Crystal  System  Functional  Remark  Result
a single Zr adatom on W(100)  -  transition-state theory on r2SCAN+rVV10  this method missed its lab check on barriers; the slab's magnetism may be an artefact  surface-diffusion hop rate per path, lowest-barrier direction, 25 °C 5.1e-08 s⁻¹; surface-diffusion hop rate per path, lowest-barrier direction, 100 °C 0.00049 s⁻¹; surface-diffusion hop rate per path, lowest-barrier direction, 250 °C 17 s⁻¹; surface-diffusion hop rate per path, lowest-barrier direction, 400 °C 5600 s⁻¹
bixbyite Sc2O3  magnesium-for-scandium substitution adjacent to a scandium monovacancy, lowest-energy configuration for each charge state  DFT-r2SCAN  the spin is unsure; its two charges lie on unlike sites or axes; not checked against measurements  transition level ε(0/-) measured from the VBM 0.65 eV; pressure coefficient of ε(0/-1) − E_V 2 meV/GPa; pressure coefficient of E_C − ε(0/-1) 7 meV/GPa
orthorhombic (Pca2_1) Hf0.5Zr0.5O2(001) ferroelectric capacitor with N-terminated TiN(111) electrodes at zero bias  8 cation planes thick, ordered alloy, rock-salt TiN strained to fit the film, abrupt single-domain model, polarization counted from cubic fluorite, with 1/2 O removed for each outermost cation at its top interface, polarized toward the top interface, at the interface that the polarization points toward  r2SCAN+rVV10  not checked against measurements; an electrode reconstructed; the film reconstructed here  area-normalised count of contacts from film hafnium to electrode titanium 11.4 per nm²; closest Hf(film)···Ti(electrode) contact 2.89 Å; interatomic distance averaged over Hf(film)···Ti(electrode) contacts 3.34 Å; area-normalised count of contacts from film zirconium to electrode titanium 11.4 per nm²; closest Zr(film)···Ti(electrode) contact 3.00 Å; interatomic distance averaged over Zr(film)···Ti(electrode) contacts 3.33 Å
4H-SiC  aluminum-for-silicon substitution adjacent to a magnesium-for-silicon substitution, 4H polytype, charge 0, spin 3/2, on the hexagonal site of Si and the quasi-cubic site of Si, about Cs symmetry, nucleus: Al with 4 C at 1.96 to 1.99 Å, part of the defect, 1.96 Å from the atom with the most spin  DFT-HSE06  the isotropic part lacks core polarization  isotropic component of the aluminum-27 hyperfine interaction -8.97 MHz; ²⁷Al dipolar hyperfine coupling b (A_∥ = a_iso + 2b) 1.11 MHz